Computed values

trigonal BiInMoO₆ [P3̄1c] was studied in r²SCAN, where its pressure coefficient of the band gap dE_g/dP equals -42.5 meV/GPa, its calculated dE_g/d ln V equals 5.27 eV, its calculated change in the smallest direct energy gap per unit volumetric strain equals 5.40 eV and its bulk modulus equals 124 GPa.